Computed values

formula & symmetry & case & theory & result \\
\hline
K₂Zn₃O₄ & No. 15 & - & an optimally tuned hybrid (PBE-based) & tuned short-range Hartree–Fock exchange fraction 26.3 %; spread of the Wannier function used for tuning 1.07 Å² \\
chalcopyrite MgGeSb₂ & - & (114) surface plane & r2SCAN+rVV10 & surface energy per unit area 0.65 J m-2 \\
Ce₂Ta₂C₃ & No. 65 & (201) surface plane & r2SCAN meta-GGA & surface energy per unit area 1.13 J m-2 \\
MoAlSi & No. 43 & (010) surface plane & r2SCAN meta-GGA & molecular H₂ adsorption energy (DFT, r2SCAN) -0.78 eV \\
SrPd₅ & No. 191 & - & r2SCAN meta-GGA & rigidity modulus 50 GPa; tensile modulus 131 GPa \\
Y₇Ni₈TiOF₃₉ & No. 3 & - & r2SCAN+U & rigidity modulus 37 GPa; tensile modulus 100 GPa \\
Ga3Te2S & C2/m & - & optB86b-vdW & total magnetic moment per atom 0.00 Bohr magnetons per atom \\
zinc blende MgSe & - & (110) surface plane & r2SCAN meta-GGA & surface energy per unit area 0.54 J m-2 \\
MgCoAlO₄ & No. 91 & (001) surface plane, spin-paired calculation & r2SCAN meta-GGA & surface energy per unit area 1.52 J m-2 \\
FeOs & No. 221 & (210) surface plane & r2SCAN meta-GGA & work function Φ 4.57 eV \\
B9C2N9 & Pm & - & r2SCAN meta-GGA & theoretical density 2.21 g/cm^3; energy relative to competing phases 36 meV/atom; E_coh 6.89 eV per atom \\
Sr₃BeO₄ & No. 57 & - & r2SCAN+rVV10 & mean atomic volume 14.5 Å³ per atom \\